{"formula": "CoAgCu2", "sg": "R3m", "case": "(11-20)-oriented surface, t_film = 6.5 Å", "xc": "r2SCAN", "mean distance to the nearest neighbour [Å]": 2.458, "distance between the film's outermost nuclei [Å]": 5.833, "shortest distance between two atoms [Å]": 2.291}
{"formula": "LaBi3", "case": "(100)-oriented slab, thickness ≈ 9 Å, indexed as {110} in the underlying tetragonal cell, Mg substituted for the outermost Bi", "xc": "PBEsol", "mean distance to the nearest neighbour [Å]": 3.248, "height between the outermost atoms [Å]": 7.288, "distance from a replaced site to the nearest atom of the rest of the film [Å]": 3.483}
{"formula": "ordered Sr0.5Ca0.5AuZn", "sg": "P-3m1", "case": "(11-20)-oriented surface, t_film = 11.3 Å", "xc": "r2SCAN", "mean distance to the nearest neighbour [Å]": 2.771, "distance between the film's outermost nuclei [Å]": 9.052, "shortest distance between two atoms [Å]": 2.542}
{"formula": "LaIrSbO", "sg": "P4/nmm", "case": "(100) surface, 12.6 Å film", "xc": "r2SCAN", "mean distance to the nearest neighbour [Å]": 2.449, "distance between the film's outermost nuclei [Å]": 11.19, "shortest distance between two atoms [Å]": 2.339}